{"formula": "O interstitial (O_i) near the interface, m-ZrO₂(001) on a-SiO₂", "case": "3.6 Å into the monoclinic ZrO2 from interface 1, bonded to 1 O + 3 Zr at charge +2, bonded to 3 Zr at charge -2", "xc": "HSE06", "remark": "one site in one model; a metastable level; the defect moves or rebonds away from this site; its depth differs with its charge; this method missed its lab check; includes rebonding", "vertical level above valence band of monoclinic ZrO2 (charge -1 to 0) [eV]": 0.06, "relaxation energy after the vertical transition (charge -1 to 0) [eV]": 2.66, "mass-weighted displacement ΔQ between the charge states (0/-1) [amu^½ Å]": 12.7}